First-principles data

When Ba2In3Ge (barium indium germanide) [R-3m, No. 166] is calculated with DFT (PBEsol), the elastic stiffness c33 is 69.99 GPa, the elastic stiffness c44 is 27.60 GPa, the Poisson's ratio (Hill) is 0.230, the polycrystalline P-wave velocity is 3.388 km/s, the isotropic aggregate V_S is 2.007 km/s and the elastic Debye temperature θ_D is 217.6 K.
We ran DFT (PBEsol) on Sr2Zn3Al [P-6m2] and found that its elastic stiffness c33 is 44.38 GPa, its elastic stiffness c44 is 25.73 GPa, its Drude ħω_p (rms average over x, y and z) is 4.932 eV, its in-plane Drude plasma frequency is 5.136 eV, its c-axis unscreened plasma energy is 4.496 eV and its direction-averaged ρλ is 12.12 10⁻¹⁶ Ω m².
We ran DFT (PBEsol) on TaSiC2 [P63mc] and found that its elastic stiffness c33 is 412.5 GPa, its elastic stiffness c44 is 55.43 GPa, its Poisson's ratio (Hill) is 0.300, its polycrystalline P-wave velocity is 6.520 km/s, its isotropic aggregate V_S is 3.484 km/s and its elastic Debye temperature θ_D is 504.0 K.
We ran DFT (PBEsol) on KBiW2O8 [I-4] and found that its elastic stiffness c33 is 102.2 GPa, its elastic stiffness c44 is 25.51 GPa, its Poisson's ratio (Hill) is 0.347, its polycrystalline P-wave velocity is 3.870 km/s, its isotropic aggregate V_S is 1.873 km/s and its elastic Debye temperature θ_D is 259.6 K.
When Pb2CaSbBr2Cl [P4/mmm] is calculated with rev-vdW-DF2, the elastic stiffness c33 is 69.03 GPa, the elastic stiffness c44 is 8.53 GPa, the Poisson's ratio (Hill) is 0.312, the polycrystalline P-wave velocity is 3.071 km/s, the isotropic aggregate V_S is 1.604 km/s and the elastic Debye temperature θ_D is 163.2 K.
We ran DFT (PBEsol) on Ga4InAl2N7 (gallium indium aluminum nitride) [R3m, No. 160] and found that its elastic stiffness c33 is 524.2 GPa, its elastic stiffness c44 is 130.1 GPa, its Poisson's ratio (Hill) is 0.234, its polycrystalline P-wave velocity is 7.948 km/s, its isotropic aggregate V_S is 4.683 km/s and its elastic Debye temperature θ_D is 728.9 K.
We ran DFT (PBEsol) on ordered KNaSe0.5Te0.5 [P4mm, No. 99] and found that its elastic stiffness c33 is 33.29 GPa, its elastic stiffness c44 is 10.37 GPa, its Poisson's ratio (Hill) is 0.265, its polycrystalline P-wave velocity is 3.420 km/s, its isotropic aggregate V_S is 1.934 km/s and its elastic Debye temperature θ_D is 203.4 K.
We ran DFT (PBEsol) on intermetallic Pd5Sn [R32, No. 155] and found that its elastic stiffness c33 is 291.8 GPa, its elastic stiffness c44 is 40.52 GPa, its Poisson's ratio (Hill) is 0.374, its polycrystalline P-wave velocity is 4.673 km/s, its isotropic aggregate V_S is 2.098 km/s and its elastic Debye temperature θ_D is 283.8 K.
We ran DFT (PBEsol) on intermetallic SrCuBi [I4_1md, No. 109] and found that its elastic stiffness c33 is 110.4 GPa, its elastic stiffness c44 is 22.00 GPa, its Poisson's ratio (Hill) is 0.279, its polycrystalline P-wave velocity is 3.334 km/s, its isotropic aggregate V_S is 1.847 km/s and its elastic Debye temperature θ_D is 203.8 K.
We ran DFT (PBEsol) on GeMgO6Y2 [R-3, No. 148] and found that its elastic stiffness c33 is 240.4 GPa, its elastic stiffness c44 is 51.80 GPa, its Poisson's ratio (Hill) is 0.300, its polycrystalline P-wave velocity is 6.274 km/s, its isotropic aggregate V_S is 3.351 km/s and its elastic Debye temperature θ_D is 502.1 K.
When Zr3Ti3Ga2P (zirconium titanium gallium phosphide) [P-62m, No. 189] is calculated with DFT (PBEsol), the elastic stiffness c33 is 209.4 GPa, the elastic stiffness c44 is 95.16 GPa, the Poisson's ratio (Hill) is 0.248, the polycrystalline P-wave velocity is 6.301 km/s, the isotropic aggregate V_S is 3.647 km/s and the elastic Debye temperature θ_D is 465.5 K.
When Sc3CoAl3Si2 (scandium cobalt aluminum silicide) [P-62m, No. 189] is calculated with hybrid DFT (HSE06), the elastic stiffness c33 is 221.1 GPa, the elastic stiffness c44 is 116.2 GPa, the maximum zone-centre phonon frequency ω_max of the modelled cell is 388.3 cm^-1, the Poisson's ratio (Hill) is 0.181, the polycrystalline P-wave velocity is 8.039 km/s and the isotropic aggregate V_S is 5.019 km/s.
We ran DFT (PBEsol) on AsAuGe [R3m, No. 160] and found that its elastic stiffness c33 is 293.6 GPa, its elastic stiffness c44 is 10.65 GPa, its Poisson's ratio (Hill) is 0.310, its polycrystalline P-wave velocity is 3.515 km/s, its isotropic aggregate V_S is 1.843 km/s and its elastic Debye temperature θ_D is 213.3 K.
When intermetallic YSc3In4 [I4/mmm, No. 139] is calculated with DFT (PBEsol), the elastic stiffness c33 is 92.98 GPa, the elastic stiffness c44 is 57.65 GPa, the Poisson's ratio (Hill) is 0.285, the polycrystalline P-wave velocity is 4.311 km/s, the isotropic aggregate V_S is 2.363 km/s and the elastic Debye temperature θ_D is 277.5 K.
We ran hybrid DFT (HSE06) on Sc6RhP2 (scandium rhodium phosphide) [P-62m, No. 189] and found that its elastic stiffness c33 is 136.2 GPa, its elastic stiffness c44 is 69.07 GPa, its Poisson's ratio (Hill) is 0.272, its polycrystalline P-wave velocity is 6.305 km/s, its isotropic aggregate V_S is 3.526 km/s and its elastic Debye temperature θ_D is 435.5 K.
When KRhTe2 [R-3m] is calculated with DFT (PBEsol), the elastic stiffness c33 is 50.28 GPa, the elastic stiffness c44 is 20.20 GPa, the Poisson's ratio (Hill) is 0.277, the polycrystalline P-wave velocity is 3.557 km/s, the isotropic aggregate V_S is 1.976 km/s and the elastic Debye temperature θ_D is 217.3 K.
When MgNb2B6 [P6/mmm] is calculated with DFT (r2SCAN), the elastic stiffness c33 is 458.2 GPa, the elastic stiffness c44 is 230.4 GPa, the Poisson's ratio (Hill) is 0.141, the polycrystalline P-wave velocity is 10.13 km/s, the isotropic aggregate V_S is 6.547 km/s and the elastic Debye temperature θ_D is 1022 K.
When intermetallic Ca4Zn [I4/m, No. 87] is calculated with DFT (PBEsol), the elastic stiffness c33 is 48.55 GPa, the elastic stiffness c44 is 16.53 GPa, the Poisson's ratio (Hill) is 0.298, the polycrystalline P-wave velocity is 3.982 km/s, the isotropic aggregate V_S is 2.136 km/s and the elastic Debye temperature θ_D is 220.2 K.
We ran DFT (PBEsol) on CTiV [P-3m1, No. 164] (m/n superlattice, m = 2, n = 2) and found that its elastic stiffness c33 is 357.8 GPa, its elastic stiffness c44 is 52.00 GPa, its Drude ħω_p (rms average over x, y and z) is 3.152 eV, its in-plane Drude plasma frequency is 3.324 eV, its c-axis unscreened plasma energy is 2.778 eV and its direction-averaged ρλ is 14.51 10⁻¹⁶ Ω m².
When ZrTa5C6 (zirconium tantalum carbide) [P-3m1, No. 164] is calculated with DFT (PBEsol), the elastic stiffness c33 is 560.6 GPa, the elastic stiffness c44 is 257.9 GPa, the Poisson's ratio (Hill) is 0.227, the polycrystalline P-wave velocity is 6.824 km/s, the isotropic aggregate V_S is 4.056 km/s and the elastic Debye temperature θ_D is 597.6 K.
We ran DFT (PBEsol) on Al5P3Sb2 [R3m] and found that its elastic stiffness c33 is 138.6 GPa, its elastic stiffness c44 is 31.80 GPa, its Poisson's ratio (Hill) is 0.273, its Vickers hardness H_V from an empirical formula is 5.593 GPa, its polycrystalline P-wave velocity is 5.992 km/s and its isotropic aggregate V_S is 3.347 km/s.
We ran DFT (PBEsol) on intermetallic MoVAl6 [P4/mmm, No. 123] and found that its elastic stiffness c33 is 271.4 GPa, its elastic stiffness c44 is 102.7 GPa and its Poisson's ratio (Hill) is 0.243.
We ran DFT (PBEsol) on CCaGe [P4/nmm, No. 129] and found that its elastic stiffness c33 is 177.6 GPa, its elastic stiffness c44 is 31.93 GPa, its Drude ħω_p (rms average over x, y and z) is 2.892 eV, its in-plane Drude plasma frequency is 2.871 eV, its c-axis unscreened plasma energy is 2.933 eV and its direction-averaged ρλ is 26.68 10⁻¹⁶ Ω m².
We ran DFT (r2SCAN) on ordered ZnS0.25Se0.5Te0.25 [I-4, No. 82] and found that its elastic stiffness c33 is 87.78 GPa, its elastic stiffness c44 is 40.69 GPa, its Poisson's ratio (Hill) is 0.297, its polycrystalline P-wave velocity is 4.465 km/s, its isotropic aggregate V_S is 2.401 km/s and its elastic Debye temperature θ_D is 279.6 K.
When intermetallic W2Co3Cu [R-3m, No. 166] is calculated with DFT (r2SCAN) (remark: doubtful: the cells may be in different spin or electronic states, so their differences needn't come from the stated change), the elastic stiffness c33 is 392.6 GPa and the elastic stiffness c44 is 82.39 GPa.
We ran DFT (PBEsol) on Br4Fr5H [I4/m, No. 87] and found that its elastic stiffness c33 is 28.00 GPa, its elastic stiffness c44 is 2.84 GPa, its Poisson's ratio (Hill) is 0.285, its polycrystalline P-wave velocity is 1.876 km/s, its isotropic aggregate V_S is 1.029 km/s and its elastic Debye temperature θ_D is 94.95 K.
We ran DFT (PBEsol) on intermetallic BaNaMg2In2 [P-3m1, No. 164] and found that its elastic stiffness c33 is 37.25 GPa, its elastic stiffness c44 is 12.91 GPa, its Drude ħω_p (rms average over x, y and z) is 3.637 eV, its in-plane Drude plasma frequency is 3.938 eV, its c-axis unscreened plasma energy is 2.944 eV and its direction-averaged ρλ is 18.75 10⁻¹⁶ Ω m².
We ran DFT (PBEsol) on intermetallic Mg2RuIn3 [R-3m, No. 166] and found that its elastic stiffness c33 is 176.6 GPa, its elastic stiffness c44 is 54.22 GPa, its maximum zone-centre phonon frequency ω_max of the modelled cell is 267.9 cm^-1, its Poisson's ratio (Hill) is 0.300, its polycrystalline P-wave velocity is 4.421 km/s and its isotropic aggregate V_S is 2.363 km/s.
We ran DFT (PBEsol) on W2MoPt [P4/mmm] and found that its elastic stiffness c33 is 415.2 GPa, its elastic stiffness c44 is 188.8 GPa, its Drude ħω_p (rms average over x, y and z) is 7.532 eV, its in-plane Drude plasma frequency is 7.641 eV, its c-axis unscreened plasma energy is 7.311 eV and its direction-averaged ρλ is 5.855 10⁻¹⁶ Ω m².
When intermetallic RhAl3 [P6_3/mmc, No. 194] is calculated with DFT (PBEsol), the elastic stiffness c33 is 313.1 GPa, the elastic stiffness c44 is 53.04 GPa, the Poisson's ratio (Hill) is 0.327, the polycrystalline P-wave velocity is 6.596 km/s, the isotropic aggregate V_S is 3.345 km/s and the elastic Debye temperature θ_D is 451.4 K.
We ran DFT (PBEsol) on LaY2In3 [P4/mmm] and found that its elastic stiffness c33 is 77.13 GPa, its elastic stiffness c44 is 48.36 GPa and its Poisson's ratio (Hill) is 0.314.
We ran DFT (PBEsol) on MgO6Sc2Si [R-3, No. 148] and found that its elastic stiffness c33 is 252.6 GPa, its elastic stiffness c44 is 80.15 GPa, its Poisson's ratio (Hill) is 0.245, its polycrystalline P-wave velocity is 8.269 km/s, its isotropic aggregate V_S is 4.806 km/s and its elastic Debye temperature θ_D is 740.8 K.